## Au2Ga2Se3Te [C2]
EV93 results
mean electron mass: 0.09 m_e

## Rb2MnCl5Br [I4mm]
r2SCAN results
mean electron mass: 0.84 m_e

## K3RbCdAs2 [R3m]
MN15-L results
mean electron mass: 0.25 m_e

## HfZr2SSe5 [Cm]
rev-vdW-DF2 results
remark: doubtful
mean electron mass: 0.47 m_e

## Sr2ZnPbS4 [P2/m]
mBEEF results
mean electron mass: 0.56 m_e

## Ga5P3As2 [Imm2]
LDA results
mean electron mass: 0.07 m_e

## HfTiGe2C4 [P3m1]
r2SCAN+D3(BJ) results
remark: doubtful
mean electron mass: 0.73 m_e

## Ba4N2FI [R-3m]
r2SCAN results
mean electron mass: 0.63 m_e

## LuSc3O6 [R-3]
r2SCAN results
mean electron mass: 1.37 m_e

## MgCr2SnO6 [R3]
r2SCAN results
mean electron mass: 1.64 m_e

## As4O2S2TeSe [Cm]
HSE06+D3(BJ) results
mean electron mass: 0.30 m_e

## CsNaS2 [Imm2]
r2SCAN results
mean electron mass: 0.67 m_e

## Cs2TeICl5 [I4mm]
r2SCAN results
mean electron mass: 0.60 m_e

## CsIn4Cl5 [I4/m]
r2SCAN results
mean electron mass: 0.63 m_e

## BeZnS2 [Cm]
r2SCAN results
mean electron mass: 0.40 m_e

## LiSb3O4I2 [Amm2]
r2SCAN results
mean electron mass: 0.41 m_e